Calculated properties

formula, system, theory, remark, result
(0001) surface of β-Si3N4 terminated by NH2 (6.0 nm⁻²) and NH (6.0 nm⁻²), "etch step (*N)2ZrF2 + HCl(g) → (*N)ZrClF2 + *NH (HCl breaking the Zr-N back bond; once the site has reacted with 1 HF; Zr in place of the reacting Si atom; the site also has a dative bond to *NH; the site also has a dative bond to *NH2), in-plane cell area of 1.50 nm²", HSE06-D3(BJ)//r2SCAN+rVV10, not checked against measurements; other bonds change too, net energy change from non-interacting reactants to product at the preferred site among those tested -1.22 eV
CH3C(CH2)NH(ads) → CH3C(CH2)N(ads) + H(ads) on the Cu(111) surface, -, RPBE//rev-vdW-DF2, not checked against measurements, "surface reaction energy ΔE, each adsorbate in its own cell 0.72 eV"
decomposition of adsorbed CCHCO to adsorbed CHC and adsorbed CO on the Ru(10-15) surface, -, RPBE//rev-vdW-DF2, not checked against measurements, "surface reaction energy ΔE, each adsorbate in its own cell -1.03 eV"
dissociation of adsorbed Al(CH3)I into Al(CH3)* and I* on Al-terminated Al3Ta(110), -, RPBE//rev-vdW-DF2, this method puts whole depositions too far uphill, "surface reaction energy ΔE, each adsorbate in its own cell 0.24 eV"